Calculated properties

monoclinic HfO2(001) after fluorination, with 7.6 F atoms/nm² in bridge sites, F atom (bonded to N; one of 3 alike) of intact adsorbed NF3, surface concentration Γ = 0.95 nm⁻² by PBEsol ΔSCF on r2SCAN+rVV10 geometries (remark: its lab check passed, but had no case like this; one of several forms of this termination; the surface is metastable, as it has a lower form; at best metastable, as a reacted form is lower; less sure, as electrons probably drifted into a level that the hole pulls down) => core-level F 1s binding energy (from the vacuum level of the adsorbate-free surface, calibrated to one measured line) 694.15 eV